Calculated properties

With BLYP, we obtain for Rb2PdF5 [P4/mmm] (-2.4% biaxial strain in the (100) plane) (remark: doubtful: the average over energy may be far from the value at the Fermi level itself, and can even change the other way) an electronic density of states near the Fermi level (within about 0.2 eV) of 0.075 states/eV per atom.

Calculations on MoS2 [P4_2/mnm] with hybrid DFT (HSE06) yield an electronic density of states near the Fermi level (within about 0.2 eV) of 0.427 states/eV per atom.

With hybrid DFT (HSE06), we obtain for CrB-type NiB (-1.5% uniaxial strain along [010]) an electronic density of states near the Fermi level (within about 0.2 eV) of 0.187 states/eV per atom, a mean Fermi speed of 6.542 10⁵ m/s, a ΔE vs. the undeformed cell of 2.070 meV per atom and a uniaxial tensile stress (negative in compression) of -5.601 GPa.

Calculations on TiTaNbIr [F-43m] (-1% biaxial strain in the (001) plane) with MS1 yield an electronic density of states near the Fermi level (within about 0.2 eV) of 0.730 states/eV per atom, a mean Fermi speed of 3.714 10⁵ m/s, a ΔE vs. the undeformed cell of 4.024 meV per atom and an average in-plane stress (σxx + σyy)/2 (tensile > 0) of -3.845 GPa.

With hybrid DFT (HSE06), we obtain for NbWSbP [Imm2] (on the lattice of NbWAsP) an electronic density of states near the Fermi level (within about 0.2 eV) of 0.298 states/eV per atom and a mean Fermi speed of 6.126 10⁵ m/s.

With DFT-LDA, we obtain for ReB2-type RuB2 (+1% uniaxial strain along [0001]) an electronic density of states near the Fermi level (within about 0.2 eV) of 0.353 states/eV per atom, a ΔE vs. the undeformed cell of 2.087 meV per atom and a uniaxial tensile stress (negative in compression) of 7.795 GPa.

With hybrid DFT (HSE06), we obtain for Ti [P6/mmm] (-1.2% uniaxial strain along [1-100]) (remark: doubtful: the average over energy may be far from the value at the Fermi level itself, and can even change the other way) an electronic density of states near the Fermi level (within about 0.2 eV) of 0.434 states/eV per atom.

Calculations on In2Cu [C2/c] with rev-vdW-DF2 yield an electronic density of states near the Fermi level (within about 0.2 eV) of 0.331 states/eV per atom.